First-principles data

orthorhombic VTi2ZrSi4 (space group Pmmm), at 20 GPa / PBEsol / average DOS within approximately ±0.2 eV of the Fermi level: 0.555 states/eV per atom
trigonal CuAgCl2 (space group P3m1), +3.6% biaxial strain in the (0001) plane, other dimensions held / GFN1-xTB (tight binding) (remark: without LO-TO splitting) / ω_max(Γ): 237 1/cm